Within r2SCAN meta-GGA, an O atom (bonded to 2 In, 1 Ga and 1 Zn; 3.29 Å from the defect) at interstitial H (charge -1; as a hydroxyl; nearest metals Zn at 2.5 Å, In at 2.7 Å, Ga at 2.9 Å, In at 3.0 Å and In at 3.0 Å) in amorphous phase of InGaZnO4 (270 K/ps quench) (remark: such values missed their lab check; a learned potential made the glass; it may ionize in a larger cell; metals trap two of the electrons, and in HSE06 such forms are almost never as stable as charge +1) is found to have a ¹⁷O NMR quadrupolar coupling parameter C_Q of -2.55 MHz and a ηQ of 0.32.